Computed values

With r²SCAN+rVV10, we obtain for monoclinic Pd3Pt3Ge8 (space group P2/m, no. 10) a density of states within about 0.4 eV of the Fermi level of 0.336 states/eV per atom.